We ran r2SCAN+rVV10 on a surface Ga atom (bonded to 3 O, and to F of the adsorbate; 0.1 Å below the adsorbate-free surface's top heavy atom; one of 3 alike) beside reacted NF3 (split into NO (with O from the slab, with no bond to the surface) and 3 × F (on Ga)) on beta-Ga2O3 (010) (clean surface) (adsorbed at a surface density of 0.73 × 10¹⁴ per cm²) (remark: the surface is metastable, as it has a lower form; other products may be lower) and found that its shortest Ga-O bond distance is 1.77 angstrom, its maximum Ga–O bond length is 1.86 angstrom and its surface–adsorbate Ga–F bond length is 1.92 angstrom.